Calculated properties

Formula, Symmetry, System, Functional, Remark, Result
a-In–Ga–Zn–O with cation ratio In:Ga:Zn = 3:1:1, -, "O atom (bonded to 2 In and 2 Zn; 3.12 Å from the defect) at an O vacancy (charge 0; the missing O was bonded to 2 In, 1 Ga and 1 Zn; nearest metals In at 1.4 Å, Ga at 1.7 Å, Zn at 2.5 Å, In at 2.5 Å and In at 3.7 Å)", r²SCAN, such values missed their lab check; a learned potential made the glass, ¹⁷O QCC (C_Q) 2.41 MHz; quadrupolar asymmetry 0.89
"ZrO2:Bi (Pca2₁, 12.5% cation-site substitution, 3.12% of O sites vacant for charge balance)", -, "no applied stress, random alloy modelled by one Zr28Bi4O62 SQS, single-domain, axis convention: 1 the longest axis, 3 parallel to P on the fluorite-referenced branch", r²SCAN, not checked against measurements, elastic constant C11 257 GPa; elastic constant C22 312 GPa; elastic constant C33 316 GPa; elastic constant C23 109 GPa; elastic constant C13 80 GPa; elastic constant C12 107 GPa
orthorhombic Ni2Si, #62, 0.2 atomic percent excess nickel, RPBE + transition-state theory with r²SCAN vibrations, the same calculation in r2SCAN missed its lab check on diffusion in compounds; a lower path may exist, Arrhenius activation energy of the c-axis mass-transport diffusion coefficient of complete formula units (not a tracer coefficient) at 300 °C 2.23 eV; common logarithm of the c-axis net-transport diffusivity (not the tracer value) of whole formula units in cm²/s at 100 °C -32.5; common logarithm of the c-axis net-transport diffusivity (not the tracer value) of whole formula units in cm²/s at 300 °C -22.0; common logarithm of the c-axis net-transport diffusivity (not the tracer value) of whole formula units in cm²/s at 400 °C -19.1
aqueous Si–N bond hydrolysis in the silicon nitride model cluster SiF3-NHSiH3 with assistance from H2PO4⁻, -, "3 extra explicit H2O, [etchant] = 1 M, associative pathway", ωB97M-V/C-PCM//B3LYP-D4, this method missed its lab check; the change with temperature is unreliable; ωB97M-V's Si-N barriers are far below those from measured etch rates, log10 of the reaction rate per bond in 1/s from the Eyring equation at 80 °C with 1 M etchant 6.0; log10 of the reaction rate per bond in 1/s from the Eyring equation at 160 °C with 1 M etchant 6.7
alpha-quartz SiO2, #154, "Hg_{Si}, most stable geometry for each charge state", HSE, a doubtful state; depends on the cell's size; not checked against measurements, "defect relaxation volume for q = 0 43.6 Å³; strain derivative of the formation energy in charge state 0 under tensile biaxial strain in the (001) plane -217 meV/%; dE_f/dε for uniaxial stress ∥ [100] (ε > 0 in tension, q = 0, min. over orientations) -150 meV/%; highest slope of formation energy vs. tensile strain among defect orientations, uniaxial stress along [100], charge 0 -34 meV/%"
[Fe(C3H11N2)(OH)(H2O)4]³⁺ in aqueous solution, -, "octahedral, sextet, ligand bound by 1 amine N, protonated at amine N; ligand, in any protonation state: 1,3-diaminopropane", B3LYP-D4/C-PCM with no outer waters, -, internuclear distance between the most positively charged H and the O bonded to it 0.972 Å; ZPE 704.1 kJ mol⁻¹; coordination number of the Fe center 6
low-density a-InGaZnO4 model with ρ = 4.75 g·cm⁻³, -, "Zn atom (bonded to 4 O; 3.75 Å from the defect) at an O vacancy (charge 0; the missing O was bonded to 2 Ga and 1 Zn; nearest metals Ga at 2.1 Å, Ga at 2.4 Å, Zn at 2.6 Å, In at 3.6 Å and In at 3.6 Å)", r²SCAN, such values missed their lab check; a learned potential made the glass, C_Q(⁶⁷Zn) 26.7 MHz; quadrupolar asymmetry 0.88
H2O2 adsorbed on bare Ti(0001), -, "coverage 0.84 per nm², reacted: split into 2 × OH (on Ti), 1 O-O bond opened", r²SCAN+rVV10, the slab's magnetism is unchecked; the slab's magnetism is probably much exaggerated, ΔWF on adsorption -0.64 eV; absolute net spin population of the adsorbate from Hirshfeld analysis 0.16 μ_B